gaseous Ni(OH)(dmap), name: (1-dimethylamino-2-propoxo)(hydroxo)nickel; G0W0@ωB97X-D3(BJ)//ωB97X-D3(BJ) (remark: not checked against measurements); electron binding energy of occupied level 37, numbered downward from the highest with degenerate levels taken together 16.8 eV; electron binding energy of occupied level 38, numbered downward from the highest with degenerate levels taken together 17.1 eV; electron binding energy of occupied level 39, numbered downward from the highest with degenerate levels taken together 19.0 eV; electron binding energy of occupied level 40, numbered downward from the highest with degenerate levels taken together 20.5 eV; electron binding energy of occupied level 41, numbered downward from the highest with degenerate levels taken together 22.8 eV; electron binding energy of occupied level 42, numbered downward from the highest with degenerate levels taken together 23.6 eV